With LDA, we obtain for CdInGaO<sub>4</sub> (space group Imma, No. 74) (remark: doubtful: it includes the strain energy of another functional's geometry) an energy of mixing from CdIn2O4 and CdGa2O4 in the Fd-3m structure of 16.97 meV/atom.